Within PET-OMat-S (machine-learned potential), Ca₂SbH in #129 (remark: without LO-TO splitting) is found to have a highest zone-center phonon frequency of 964 cm-1.